Cr3Fe3Ga2C2 (space group P-4m2)
functional: DFT-PBE
E_f: -0.05 eV per atom

SrGa2HfO6 (space group Imm2)
functional: DFT-PBEsol
E_f: -2.53 eV per atom

ZrPtSi2 (space group Pmc21)
functional: PW91
E_f: -0.57 eV per atom

Mo2Se3Te (space group P-3m1), P-3m1 order with 6% unlike pairs
functional: DFT (LDA)
remark: doubtful: it includes the strain energy of another functional's geometry
E_f: -0.59 eV per atom